Crystal & Symmetry & System & Theory & Remark & Result \\
\hline
[SiO$_2$(OH)$_2$]²⁻(aq) + C$_2$H$_5$NO$_2$(aq) ⇌ [SiO(C$_2$H$_3$NO$_2$)(OH)$_2$]²⁻(aq) + H$_2$O & - & ligand, in any protonation state: acetohydroxamate & ωB97M-V/SMD//B3LYP-D4 with no outer waters & not checked against measurements, and ωB97M-V/SMD's mean absolute error on binding constants is 8.1 log units & log_10 K (25 °C) 4.9; standard reaction free energy ΔG° at 25 °C -28.2 kJ mol⁻¹ \\
bimolecular gas-phase abstraction step H + Nb(CH$_3$)$_3$Cl$_2$ → Nb(CH$_3$)$_3$Cl + HCl & - & - & PW6B95-D3(BJ)//ωB97X-D3(BJ) & the same calculation in ωB97M-V missed its lab check on activation energies & 298 K activation enthalpy for the doublet channel measured from the separated-reactant asymptote 17.4 kJ mol⁻¹ \\
gas-phase reaction SiHMe3 + H2O → SiMe3(OH) + H2 & - & - & PBE0-D3(BJ) & - & absolute wavenumber of the transition state's imaginary normal mode 974 cm^-1; internuclear distance of the partially broken O-H bond in the activated complex 1.098 angstrom; internuclear distance of the partially broken Si-H bond in the activated complex 1.785 angstrom; d(H-H) of the forming bond in the transition state 1.163 angstrom; R$_{TS}$(Si-O) for bond formation 1.946 angstrom \\
the reaction CH2N* → HCN* + H* on Al-terminated RuAl(100) & - & - & harmonic transition-state theory on r2SCAN+rVV10//rev-vdW-DF2 & the same calculation in rev-vdW-DF2 missed its lab check on barriers & log10 of the forward rate constant in s⁻¹ at 200 °C -4.4; log10 of the forward rate constant in s⁻¹ at 300 °C -1.4; log10 of the forward rate constant in s⁻¹ at 400 °C 0.7; log10 of the backward rate constant in site⁻¹ s⁻¹ at 300 °C and unit coverages 1.2 \\
amorphous SiO$_2$ with 4.1 OH/nm² & - & reaction [C4H10O3P]* + Mo(cht)(CO)3 → [C4H10O3P]Mo(cht)(CO)2* + CO (Mo(cht)(CO)3 = tricarbonyl(cycloheptatriene)molybdenum) at a full inhibitor layer of butylphosphonic acid (bound by BuPO3H2 + OH* → PC4H10O3* + H2O; 3.4 per nm²), 1.45 nm² surface unit cell & r2SCAN+rVV10 & not checked against measurements; one patch of a glass that a learned potential made; the slab has a lower form & energy change of reaction from isolated reactants to adsorbed products 0.63 eV \\
clean Cu(111) surface & - & reaction HfI4 → HfI3* + I* at a full inhibitor layer of ethanol (bound by EtOH → C2H5O* + ½ H2; 4.7 per nm²), 1.48 nm² surface unit cell, gas-phase pressure of 10 Pa & transition-state theory on rev-vdW-DF2//r2SCAN+rVV10 & not checked against measurements; a product has no bond to the surface, and might desorb; from a constrained structure, not a true saddle; includes a rearrangement of the surface; the inhibitors move aside, over an unknown barrier; with estimated vibrations & log10 of the back-reaction rate constant in s⁻¹ at 250 °C 2.2 \\
two-atom system of uncharged La and Au in free space & - & lowest-lying state found, measured from the free-atom dissociation limit & scalar-relativistic MP2 & not checked against measurements & pair interaction energy at an interatomic distance of 1.6 Å 21.36 eV; pair interaction energy at an interatomic distance of 1.8 Å 7.241 eV; pair interaction energy at an interatomic distance of 2 Å 0.941 eV; pair interaction energy at an interatomic distance of 2.2 Å -1.820 eV; pair interaction energy at an interatomic distance of 2.4 Å -3.181 eV \\
gaseous In(NMe2)3 & - & - & PBE0-D3(BJ) & - & r(In-N) between the central atom and the ligand 2.021 angstrom; intrinsic atomic orbital charge on the central In 1.05 e; q(In) of the central atom from Bader analysis 1.61 e \\
rutile-phase TiO$_2$ containing 2 Al in place of Ti and 1 vacant O site per 8 formula units & - & most stable configuration found, (001)-oriented film, +2% in-plane biaxial strain, Cm symmetry, axes of the ideal rutile cell, a ≤ b, monodomain, fixed strain, 0 K & r2SCAN+rVV10 with PBEsol's Born charges and ε∞ & this method missed its lab check; undoped rutile TiO2 comes out much too soft & minimum principal static relative permittivity 23.9; principal static dielectric constant ε$_2$ (ε$_1$ ≤ ε$_2$ ≤ ε$_3$) 32.4; static relative permittivity ε$_r$ (maximum principal value) 74.6 \\
melt-quenched amorphous InGaZnO$_4$ (quench rate 3 K/ps) & - & O atom (bonded to 3 In; 2.48 Å from the defect) at interstitial H (charge -1; as H on metal; nearest metals Zn at 1.6 Å, Zn at 1.9 Å, In at 2.5 Å, Zn at 2.7 Å and In at 2.8 Å) & HSE06 on r2SCAN geometries & such values missed their lab check; a learned potential made the glass; usually not the lowest form at this charge; includes a lasting rearrangement of the glass & C_Q (e²qQ/h) of ¹⁷O 5.35 MHz \\
ligand-exchange channel of the gas-phase MoCl$_5$ + SiH$_3$N(CH$_3$)$_2$ reaction leading to Mo(N(CH$_3$)$_2$)Cl$_4$ + SiH$_3$Cl & - & - & PBE0-D3(BJ)//ωB97X-D3(BJ) & not checked against measurements & ΔH of reaction at 298 K -80.5 kJ mol⁻¹ \\
amorphous Si3N4 with 4.3 NH2 and 4.3 NH per nm² & - & reaction [C5H7O2]* + Mo(NtBu)2(NMe2)2 → NMe2* + [C5H7O2]Mo(NtBu)2(NMe2) (Mo(NtBu)2(NMe2)2 = bis(tert-butylimido)bis(dimethylamido)molybdenum) at a full inhibitor layer of acetylacetone (enol) (bound by Hacac + NH2* → C5H7O2* + NH3; 3.4 per nm²), less one molecule per cell,, 1.16 nm² cell & optB88-vdW//r2SCAN+rVV10 & not checked against measurements; crowded by its periodic images; from a constrained structure, not a true saddle; its edge-sharing tetrahedra may be unusually reactive; one patch of a glass that a learned potential made; the slab has a lower form & transition-state energy relative to the adsorbed state 4.45 eV \\
tetragonal BaTiO$_3$ & P4mm, tetragonal & Sn-on-Ba substitution & G₀W₀@r2SCAN + r2SCAN relaxation energies & the perfect host is probably unstable at 0 K; a charge may not be stable; the host's gap is unsure; not converged with the cell's size; not checked against measurements & ε(+/2+) − E$_v$ 1.31 eV; ε(0/+) − E$_v$ 1.33 eV \\
AlN & - & O-on-N substitution adjacent to a Mg-on-Al substitution, global-minimum configuration found for each charge state & HSE & not checked against measurements & relaxation volume ΔV$_{rel}$ of the 0 charge state 3.1 Å³; slope of the defect formation energy versus biaxial strain in the (001) plane (tensile positive) for charge state 0 -82 meV/%; strain derivative of the defect formation energy for uniaxial stress along [100] (tensile strain positive), charge state 0, minimum over defect orientations -32 meV/%; strain sensitivity of the defect formation energy under [100] uniaxial tensile stress, signed maximum over orientations (q = 0) -24 meV/% \\
bare r-SnO$_2$(110) (r = rutile) & - & ligand transfer O* + SOCl2 → O-SOCl* + Cl*, which hands Cl to a top Sn atom (originally bonded to 5 O), surface unit cell of 1.29 nm² & r2SCAN+rVV10 & not checked against measurements; a barrierless path may exist; a lower path may exist; sensitive to the slab's thickness & intrinsic barrier from the adsorbed state 0.04 eV; transition-state energy vs. reactants at infinite separation -0.99 eV; reverse barrier 1.93 eV \\
CHC adlayer on Al-terminated Al$_3$Ti(110) & - & 1.4 nm² surface supercell & rev-vdW-DF2 & not checked against measurements; the surface itself rearranges; at best metastable in rev-vdW-DF2; may be far too high, as forms that rebuild the surface were set aside & E$_{form}$ per adsorbate (mean, 12.9 nm⁻², reference states CH$_4$(g), H$_2$(g)) 3.53 eV \\
Hf5Al3 & P63/mcm & - & rev-vdW-DF2 & has imaginary modes & highest phonon wavenumber, LO-TO splitting not included 347 cm^-1; zero-point energy 0.030 eV per atom; vibrational entropy S$_{vib}$(298 K), per mol f.u. 298.5 J/(mol K) \\
gaseous GaMe2(PH3) & - & name: dimethyl(phosphine)gallium & binary-encounter-Bethe (BEB) theory on Hartree-Fock orbitals with an ωB97M-V threshold & not checked against measurements & total EI cross section (50 eV) 14.1 Å²; total EI cross section (70 eV) 14.5 Å²; total EI cross section (100 eV) 13.8 Å²; total EI cross section (200 eV) 10.7 Å²; total EI cross section (500 eV) 6.27 Å²; total EI cross section (1000 eV) 3.84 Å² \\
splitting of an adsorbed CCCC molecule into 2 C2 adspecies on Al/Ni-terminated NiAl(110) & - & - & r2SCAN+rVV10//rev-vdW-DF2 & the same calculation in rev-vdW-DF2 missed its lab check & forward activation barrier from the adsorbed reactant 0.72 eV \\
gaseous Ti(OiPr)2 & - & name: diisopropoxotitanium & B2GP-PLYP-D3(BJ)//ωB97X-D3(BJ) & not checked against measurements; spin-contaminated & vertical EA 0.33 eV; adiabatic EA 0.43 eV; first VDE of the corresponding monoanion 0.45 eV \\
bare monoclinic-phase HfO$_2$ (-111) substrate & - & C atom (in C5H7O2; bonded to O and 2 C; one of 2 alike) of reacted acetylacetone (enol) (split into C5H7O2 (on Hf) and H (on O)), areal coverage of 0.76 per square nanometer & PBEsol ΔSCF on r2SCAN+rVV10 geometries & not checked against measurements; other products may be lower; less sure, as electrons probably drifted into a level that the hole pulls down & C 1s binding energy shift vs. gas-phase acetylacetone (reference C bonded to O and 2 C, bond lengths to non-H atoms 1.31, 1.38 and 1.49 Å) -0.59 eV \\
V_O defect in the interface region of a-Al$_2$O$_3$ on a-InGaZn$_4$O$_7$ & - & d = 0.1 Å from interface 1 into a-Al$_2$O$_3$, first shell 2 Al / 2 Zn & HSE & one site in one model; shallow levels aren't counted; a nearby site is lower; a lower state of another sort isn't counted; a lower structure may be missing & stable charge state across the a-InGaZn$_4$O$_7$ band gap 2 e \\
dissociation of NiHI⁻ into NiH and I⁻ in the gas phase & - & - & ωB97M-V//ωB97X-D3(BJ) & not checked against measurements & dissociation energy at 0 K 1.92 eV \\
slab model of the orthorhombic Pca21 ZrO$_2$ (100) surface (free-standing, 6 cation layers) & - & polar along c, each face carrying 1 NH in place of 1 O per 26 Å² & one-shot HSE06 on r2SCAN+rVV10 orbitals and geometries & not checked against measurements; sensitive to the arrangement of H & IP − IP_bare (each from the bulk valence band edge and averaged over both faces) -1.02 eV \\